Simulation summary

rev-vdW-DF2 run on clean rutile TiO2 (110) surface, ordered monolayer of the alcohol C12H26O (R-OH → RO* + H*, R = dodecyl, H* on a surface anion) (remark: this kind of calculation missed its lab check; sensitive to the slab's thickness; at one density or more, not every molecule is bonded to the surface; at one density or more, protons moved, so the layer isn't quite the equation's product) finished: packing density with the lowest energy per molecule (out of 2.61, 3.49 and 5.23) = 3.49 molecules/nm²